α-AlF$_3$, silver at an interstitial site / DD-RSH-CAM / nearest-neighbour Ag–F distance, charge state +3 2.00 Å / nearest-neighbour Ag–F distance, charge state +2 2.07 Å / nearest-neighbour Ag–F distance, charge state +1 2.30 Å / nearest-neighbour Ag–F distance, charge state 0 2.43 Å